adsorbate-free Mo(110), surface Mo atom (bonded to 10 Mo, and to Br of the adsorbate; level with the adsorbate-free surface's top heavy atom; one of 4 alike) beside intact adsorbed HfBr4, adsorption density 0.89 nm⁻² by RPBE ΔSCF on r²SCAN+rVV10 geometries (remark: its lab check passed, but had no case like this; partly dissociated, with a bond stretched by over 18%) => BE(Mo 3d5/2) relative to the Fermi edge with single-line experimental calibration 227.67 eV, ΔE_B(Mo 3d5/2) relative to the substrate line -0.23 eV
hydroxylated m-HfO2(-111) slab with 2.3 singly coordinated and 2.3 bridge-bonded OH groups per nm² of surface, Hf atom (bonded to 4 I, and to O of the surface) of intact adsorbed HfI4, adsorption density 0.76 nm⁻² by HSE06 ΔSCF on r²SCAN+rVV10 geometries (remark: not checked against measurements; at best metastable, as a reacted form is lower; a bond of the surface opens; less sure for a transition metal in a compound) => Hf 4f7/2 BE shift from Hf with 4 bonded I neighbors in HfI4 vapor -1.17 eV
the reaction COOH* → CO* + OH* on Sc/Si-terminated ScSi(010) (axes c < a < b) by harmonic transition-state theory on r²SCAN+rVV10//rev-vdW-DF2 (remark: the same calculation in rev-vdW-DF2 missed its lab check on barriers; the program warned about an electronic state; the saddle is mainly another motion than the bond's breaking) => log10 of the forward rate coefficient in s⁻¹ at 200 °C 9.5, log10 of the forward rate coefficient in s⁻¹ at 300 °C 10.1, log10 of the forward rate coefficient in s⁻¹ at 400 °C 10.6, log₁₀(k_−1/s⁻¹), reverse step, per site with θ = 1 for each reacting adsorbate, T = 300 °C -2.1
gas-phase dissociative electron attachment e⁻ + TiCl2(NMe2)2 → TiCl2(NMe2)⁻ + NMe2 by r²SCAN-D4//ωB97X-D3(BJ) (remark: not checked against measurements) => thermodynamic threshold (T = 0 K) 2.21 eV
ScAl7N8 [Cm, monoclinic], interstitial Ti (Ti(i)), atomically ordered alloy by HSE06 (remark: a lower state may be missing; a charge may not be stable; a further charge may be stable; this method missed its lab check) => lowest charge state that is stable -3 e
Ga(OH)2(H2O)-AsH2 + H2O2 reaction in water (Ga–As bond oxidation, cluster model of GaAs), reactants plus 4 explicit H2O, etchant conc. 1 M, multistep oxidative route by r²SCAN-D4/SMD//B3LYP-D4 (remark: this method missed its lab check; the metal has fewer neighbors than in many solids, so may react far more easily than its film; the metal may hold too few waters; ωB97M-V's barriers on metals are below measured ones) => Δ‡G at 25 °C (greatest increase from the reactants or any preceding local minimum) 57.7 kJ/mol, log₁₀(k_TST/s⁻¹) per bond (25 °C, [etchant] = 1 M) 2.7
3C-SiC (F-43m) with N on 1.56% of the C sites (7.6×10²⁰ cm⁻³), periodic array of neutral dopants, at the undoped r2SCAN lattice, no spin-orbit coupling by r²SCAN (remark: the same calculation in HSE06 missed its lab check) => Fermi level position above the VBM 2.120 eV, electron Drude effective mass 0.343 m_e, ħω_p 1.74 eV
t-Hf0.5Zr0.5O2 (112) slab in vacuum (P42/nmc, 8 cation layers), top and bottom each with 1 extra O as peroxide per 37 Å² cell, alternating atomic layers of Hf and Zr, (hkl) in the 3.6 × 3.6 × 5.2 Å setting by r²SCAN+rVV10 (remark: not checked against measurements; rough, as the bare film leaves this phase) => E_ads per O bound as peroxide (vs. bare film + O2, negative if favorable) -0.167 eV
the reaction CH2N* → CH2* + N* on Si-terminated HfSi(210) (axes b < c < a) by harmonic transition-state theory on r²SCAN+rVV10//rev-vdW-DF2 (remark: the same calculation in rev-vdW-DF2 missed its lab check on barriers) => log10 of the forward rate coefficient in s⁻¹ at 200 °C -3.6, log10 of the forward rate coefficient in s⁻¹ at 300 °C -0.6, log10 of the forward rate coefficient in s⁻¹ at 400 °C 1.5, log₁₀(k_−1/s⁻¹), reverse step, per site with θ = 1 for each reacting adsorbate, T = 300 °C -6.4
Ti(N(CH3)2)2(CH3)Cl adsorbed on Al-terminated Al3Ti(110) by rev-vdW-DF2 => nearest-neighbour distance from adsorbate Ti to surface Ti 2.79 angstrom, nearest-neighbour Ti_ads–Al_surf distance 2.79 angstrom, nearest-neighbour C_ads–Al_surf distance 2.19 angstrom, nearest-neighbour N_ads–Al_surf distance 1.98 angstrom, nearest-neighbour Cl_ads–Al_surf distance 2.44 angstrom, Ti–C bond length in the adsorbate 2.31 angstrom
gaseous MoCpF2⁻, triplet, anion of: (cyclopentadienyl)difluoromolybdenum by ωB97X-D3(BJ) => min. Mo-C distance (centre to ligand) 2.220 angstrom, center-to-ligand d_max(Mo–C) 2.315 angstrom, min. Mo-F distance (centre to ligand) 1.977 angstrom, center-to-ligand d_max(Mo–F) 2.000 angstrom, θ_min(Cp–Mo–F) 135 deg, largest cyclopentadienyl–Mo–F angle 137 deg
amorphous SiO2 with 4.1 OH/nm², reaction O-H* + (O)2SiH(NMe2)* → (O)3SiH* + HNMe2 (later ligand exchange; following O-H* + SiH(NMe2)3 → O-SiH(NMe2)2* + HNMe2 and then O-H* + O-SiH(NMe2)2* → (O)2SiH(NMe2)* + HNMe2; the grafted Si is bonded to two O of the surface), lateral cell area of 1.45 nm² by RPBE//r²SCAN+rVV10 (remark: not checked against measurements; may be largely strain; one patch of a glass that a learned potential made) => E_rxn to fully separated products 1.42 eV, reaction energy with products still adsorbed 0.48 eV, energy cost of desorbing the gaseous product from the surface 0.94 eV
(110)-oriented silicon with hydrogen surface termination outside the reaction site, band of the Si-H stretch of SiH bonded to three Si (3 modes per cell) at the reacting site before the step Cl* + H* → HCl(g) (at two bonded surface atoms (Si-Cl and Si-H)), A_cell = 1.3 nm² by PBEsol (remark: not checked against measurements) => IR intensity per cell from the dynamic dipole normal to the surface 16 km/mol
trivalent carbon defect bonded to three silicon atoms near the interface of SiO2 on the polar faces of 4H-SiC, 0.8 Å into the 4H-SiC from interface 2, the C face, (000-1), of 4H-SiC against SiO2, total charge 0, reaction: C-H → bare C + H in a nearby bond by r²SCAN (remark: one path at one site in one model; the same calculation in HSE06 missed its lab check) => E_a (forward) 3.51 eV, barrier height for the reverse reaction 0.29 eV, energy difference between final and initial states, E_f − E_i 3.22 eV
the reaction 5 MoI4(g) + 38/3 SiH3Cl(g) → Mo5Si3(s) + 20/3 SiClI3(g) + 3 SiCl2(g) + 19 H2(g) by rev-vdW-DF2 (remark: this method missed its lab check, putting depositions too far uphill) => ΔE_rxn (electronic) -8.32 eV, free energy of reaction, ΔG_r, at 200 °C and a partial pressure of 1 bar for each gas -13.87 eV, free energy of reaction, ΔG_r, at 300 °C and a partial pressure of 1 bar for each gas -14.87 eV, free energy of reaction, ΔG_r, at 400 °C and a partial pressure of 1 bar for each gas -15.89 eV
clean TiN(100), reaction [C2H5S]* + Ru(tmm)(CO)3 → [C2H5S]Ru(tmm)(CO)2* + CO (Ru(tmm)(CO)3 = tricarbonyl(trimethylenemethane)ruthenium) at a full inhibitor layer of ethanethiol (bound by EtSH → C2H5S* + ½ H2; 5.0 per nm²), slab cell with a surface area of 1.78 nm² by r²SCAN+rVV10 (remark: not checked against measurements; an unconfirmed saddle; its electronic state is in doubt; other bonds change too) => activation barrier from the adsorbed state 2.12 eV